| crystal | space group | case | functional | remark | energy of substitution [eV] |
|---|---|---|---|---|---|
| D019 WIr3 | P63/mmc | In substituting for W, 1 in 6 | N12 | doubtful: it includes the strain energy of another functional's geometry | 0.89 |